DFT results

When a substitutional chromium impurity at the molybdenum site (site 3 of 4) in Mo4S7Se (No. 6) (site fraction 1/8) is calculated with PBE+D3(BJ) (remark: doubtful), the substitutional energy is 0.83 eV.
We ran r²SCAN on a substitutional germanium impurity at the nitrogen site (site 1 of 2) in Sc2InN3 (scandium indium nitride) (No. 71) (site fraction 1/15) and found that its substitutional energy is 6.22 eV.